Simulation summary

1. a-In–Ga–Zn–O with cation ratio In:Ga:Zn = 3:2:1, O atom (neighbours Ga at 1.91 Å (which has 3 O), Ga at 2.06 Å (6 O), In at 2.16 Å (4 O), In at 2.29 Å (6 O); 3.27 Å from the defect) at an O vacancy holding one H (charge -1; as H on metal; the missing O was bonded to 1 In, 2 Ga and 1 Zn; nearest metals Ga at 1.8 Å, In at 1.9 Å, Ga at 2.3 Å, Zn at 2.3 Å and Ga at 3.5 Å): LAK on r²SCAN geometries (remark: such values missed their lab check; a learned potential made the glass; metals trap two of the electrons, and in HSE06 such forms are almost never as stable as charge +1) quadrupole coupling C_Q of ¹⁷O 2.65 MHz, field-gradient asymmetry η 0.23
2. amorphous In-Ga-Zn oxide (In:Ga:Zn = 1:2:1), O atom (bonded to 2 In and 1 Ga at 1.85 to 2.12 Å), defect-free, quenched sample 5: HSE06 on r²SCAN geometries (remark: such values missed their lab check; a learned potential made the glass) quadrupole coupling C_Q of ¹⁷O -3.65 MHz
3. amorphous In-Zn oxide (In:Zn = 1:3), O atom (bonded to 1 In and 3 Zn; 2.86 Å from the defect) at an O vacancy with one H 3.2 Å away (charge -1; as H on metal; the missing O was bonded to 4 Zn; the metals nearest to the vacant site are Zn at 1.5 Å, Zn at 1.6 Å, Zn at 2.0 Å, Zn at 2.7 Å and Zn at 3.2 Å): HSE06 on r²SCAN geometries (remark: such values missed their lab check; a learned potential made the glass; it may ionize in a larger cell; metals trap two of the electrons, and in HSE06 such forms are almost never as stable as charge +1) quadrupole coupling C_Q of ¹⁷O 1.56 MHz
4. a-In–Ga–Zn–O with cation ratio In:Ga:Zn = 3:1:1, O atom (bonded to 1 In and 3 Zn; 2.17 Å from the defect) at interstitial H (charge -1; as a hydroxyl; nearest metals Zn at 2.4 Å, Zn at 2.7 Å, In at 2.7 Å, In at 2.9 Å and In at 2.9 Å): LAK on r²SCAN geometries (remark: such values missed their lab check; a learned potential made the glass; metals trap two of the electrons, and in HSE06 such forms are almost never as stable as charge +1; includes a lasting rearrangement of the glass; the sign means little, as η is near 1) quadrupole coupling C_Q of ¹⁷O 1.15 MHz